F diffusion along the Σ5(210)[001] STGB in fcc Ir was studied in DFT-r2SCAN (remark: this method missed its lab check), where its energy of substitutional F relative to the lowest-energy F configuration there equals 0.00 eV, its energy difference between the substitutional F–vacancy pair on Ir sites and the most stable state of F there equals 0.45 eV and its energy of interstitial F above the most favourable F configuration there equals 0.23 eV.